formula  symmetry  system  theory  quadrupole coupling eQVzz/h of ¹¹B [MHz]  field-gradient asymmetry η  net spin on the atom (in its Voronoi cell) [electrons]  net s spin on the atom (in its PAW sphere) [electrons]  net p spin on the atom (in its PAW sphere) [electrons]
h-BN  P63/mmc  Be on B's site next to Be on B's site, at the measured lattice, charge +1, spin 3/2, about C1 symmetry, nucleus: B with 3 N at 1.43 to 1.45 Å, 1.43 Å from the atom with the most spin  HSE06  3.86  0.11  0.002  -0.005  -0.014